Computed values

When Al₂O₇SW₂ (Imm2) is calculated with rev-vdW-DF2 (remark: doubtful: it includes the strain energy of another functional's geometry), the enthalpy of formation is -2.21 eV/atom. When KInS (Pnma) is calculated with DFT (r2SCAN), the enthalpy of formation is -0.73 eV/atom.